First-principles data

Ti4WCu3 (P4/mmm, no. 123) was studied in LDA, where its average DOS within approximately ±0.2 eV of the Fermi level equals 1.241 states/eV per atom, its spin polarisation near the Fermi level equals -0.27 % and its largest on-site spin moment equals 0.402 Bohr magnetons.
LaY4Au (P4/mmm) was studied in PBEsol, where its average DOS within approximately ±0.2 eV of the Fermi level equals 1.478 states/eV per atom, its shear modulus (VRH average) equals 23.61 GPa, its Young's modulus (Voigt–Reuss–Hill average) equals 60.59 GPa, its C11 equals 88.52 GPa, its C12 equals 26.85 GPa and its C13 equals 37.36 GPa.